{"compound": "Hg2Mo3I7Br", "space_group": "P-1", "method": "HSE", "theoretical band gap [eV]": 2.23}
{"compound": "Ag2Ni2Mo3O12", "space_group": "P2_12_12_1", "method": "r2SCAN+U", "theoretical Eg (direct) [eV]": 2.21}
{"compound": "Ca3AlP3", "space_group": "Pnma", "method": "HSE", "theoretical band gap [eV]": 1.55}
{"compound": "CaCdBe(SO4)F4", "space_group": "Pmma", "system": "(101) face", "method": "r²SCAN", "surface energy γ [J/m2]": 0.52}
{"compound": "Sr3LaZnRuO8", "space_group": "Amm2", "method": "r²SCAN", "ρ_calc [g/cm³]": 5.97, "energy above the convex hull of competing phases [meV per atom]": -13, "atomisation energy per atom [eV per atom]": 5.42}
{"compound": "Sc2TeO6", "space_group": "P321", "system": "(30-32) face", "method": "r2SCAN+rVV10", "remark": "about 0.4 eV more on a face of like energy", "ionization potential (semilocal DFT) [eV]": 7.57, "electron affinity (semilocal DFT) [eV]": 3.84}
{"compound": "Sr2CdAs2", "space_group": "Cmc2_1", "method": "r2SCAN+rVV10", "theoretical band gap [eV]": 0.98}
{"compound": "Rb3GdMgHfO6", "space_group": "C2", "method": "r²SCAN", "ρ_calc [g/cm³]": 6.31, "energy above the convex hull of competing phases [meV per atom]": 81, "atomisation energy per atom [eV per atom]": 5.33}
{"compound": "thortveitite (Sc2Si2O7)", "space_group": "C2/m", "method": "r²SCAN", "elongation of the equilibrium crystal habit": 1.12, "Wulff shape flatness": 1.34, "proportion of the equilibrium particle surface occupied by the dominant facet type [%]": 46, "average surface energy γ_avg of the Wulff particle [J/m2]": 1.20, "formation energy of a 5-nanometer particle [eV per atom]": -3.325, "degree of sphericity of the equilibrium crystal habit": 0.89}
{"compound": "CeHfN2", "space_group": "R-3m", "method": "r²SCAN", "remark": "the magnetic order is undecided", "magnetization M [μB/atom]": 0.00}
{"compound": "alpha-ZrSi", "system": "(210) face", "method": "r²SCAN", "WF [eV]": 4.13}
{"compound": "Ba2Ag2O5", "space_group": "P4_2/m", "system": "(102) face", "method": "r²SCAN", "surface energy γ [J/m2]": 0.65}
{"compound": "Zr5As3O", "space_group": "P6_3/mcm", "method": "GGA-PBEsol", "ΔEf [eV per atom]": -1.50}
{"compound": "La16CuNi7O32", "space_group": "P-1", "method": "r2SCAN+U", "Young's modulus (Y) [GPa]": 176}
{"compound": "Ag2Sn5Te7", "space_group": "P-1", "method": "r²SCAN", "average volume per atom [Å³/atom]": 29.6}
{"compound": "NbSi", "space_group": "I4_1/amd", "method": "r²SCAN", "ΔEf [eV per atom]": -0.61}
{"compound": "Ga7SiCN7", "space_group": "R3m", "method": "r²SCAN", "hydrogenic donor ionization energy ED [meV]": 28.4, "orbit radius of a donor electron in the hydrogenic model [Å]": 24.1, "static permittivity εs in the screened Coulomb potential of a point charge": 10.5}
{"compound": "AlZrTe2", "space_group": "P-3m1", "system": "(10-12) face", "method": "r²SCAN", "surface energy γ [J/m2]": 0.17}
{"compound": "Ga2Al2GeSb2Te", "space_group": "C2", "method": "G₀W₀@r2SCAN (with r2SCAN's spin-orbit coupling added)", "theoretical lowest direct G₀W₀ quasiparticle gap including SOC [eV]": 1.41, "theoretical offset of the smallest direct gap above the band gap in G0W0 with SOC [eV]": 0.11}
{"compound": "AlBO3", "space_group": "C2/c", "method": "r²SCAN", "G-modulus [GPa]": 191, "Young's modulus (Y) [GPa]": 461}
{"compound": "BaLa2Ru2Ge2O", "space_group": "P4/nmm", "method": "r²SCAN", "theoretical band gap [eV]": 0.00}
{"compound": "TcSi2CN3", "space_group": "Pnma", "method": "r²SCAN", "ρ_calc [g/cm³]": 4.72, "atomisation energy per atom [eV per atom]": 6.04}
{"compound": "ZnNi9O10", "space_group": "P-1", "method": "r2SCAN+U", "ΔEf [eV per atom]": -1.27}
{"compound": "Li2Ba2(O2)3", "space_group": "P-1", "method": "r²SCAN", "stabilisation energy of the self-trapped hole relative to the delocalised hole [eV]": 1.37, "ε_STH − ε_VBM [eV]": 3.01}